Calculated properties

Formula; Symmetry; Functional; Result
FeSc2Y; P4/mmm, #123; r²SCAN + spin-orbit coupling; "m_orb(Y) for M ∥ c 0.000 μB; m_orb(Fe) for M ∥ c 0.051 μB; orbital magnetic moment of yttrium with spins along the a axis -0.002 μB; orbital magnetic moment of iron with spins along the a axis 0.057 μB"
V3FeRu2; P4/mmm; r²SCAN + spin-orbit coupling; "m_orb(Fe) for M ∥ c 0.036 μB; m_orb(Ru) for M ∥ c 0.010 μB; orbital magnetic moment of iron with spins along the a axis 0.036 μB"
Fe5As; Cmmm, #65; r²SCAN + spin-orbit coupling; orbital magnetic moment of arsenic with spins along the a axis 0.002 μB
Ir3Fe; I4/mmm, #139; r²SCAN + spin-orbit coupling; "m_orb(Fe) for M ∥ c 0.076 μB; orbital magnetic moment of iron with spins along the a axis 0.102 μB"
CrIn2SrF8; P-1, #2; r²SCAN + spin-orbit coupling; local orbital moment on Cr with [0.18 1 0.15] as the spin quantisation axis -0.010 μB
CoFeSi2; P21, #4; r²SCAN + spin-orbit coupling; "local orbital moment on Fe with [−0.81 0 1] as the spin quantisation axis 0.012 μB; local orbital moment on Co with [−0.81 0 1] as the spin quantisation axis 0.006 μB; local orbital moment on Fe with [1 0 0.81] as the spin quantisation axis 0.005 μB; local orbital moment on Co with [1 0 0.81] as the spin quantisation axis 0.011 μB"
NiRhPtAl; I-4m2; r²SCAN + spin-orbit coupling; "m_orb(Rh) for M ∥ c 0.012 μB; m_orb(Al) for M ∥ c -0.003 μB; orbital magnetic moment of nickel with spins along the a axis 0.044 μB; orbital magnetic moment of rhodium with spins along the a axis 0.030 μB"
FeSb2 (iron diantimonide); I4/mcm, #140; r²SCAN + spin-orbit coupling; "m_orb(Fe) for M ∥ c 0.088 μB; m_orb(Sb) for M ∥ c 0.011 μB; orbital magnetic moment of iron with spins along the a axis 0.089 μB; orbital magnetic moment of antimony with spins along the a axis 0.012 μB"